Within r2SCAN+rVV10, BaSiO3(001)/AgAlSe2(101) is found to have a work of separation (WoS) of 0.674 J m-2, a shortest nearest-neighbor distance across the interface of 1.76 angstrom and an interface dipole (ID) of -1.86 eV. AgAuF4(112)/BaCu2O2(112) was studied in r2SCAN+rVV10, where its work of separation (WoS) equals 2.32 J m-2, its shortest nearest-neighbor distance across the interface equals 1.81 angstrom and its interface dipole (ID) equals 1.54 eV. Within r2SCAN+rVV10, Tm(0001)/LaSn3(111) is found to have a work of separation (WoS) of 2.53 J m-2, a shortest nearest-neighbor distance across the interface of 3.11 angstrom and a contact potential difference Φ(Tm) − Φ(LaSn3) of -0.0647 eV. Within r2SCAN+rVV10, PdCoO2(01-12)/AlN(0001)A, coincidence cell 2 (remark: this method failed a lab check: work of separation) is found to have a work of separation (WoS) of 2.59 J m-2.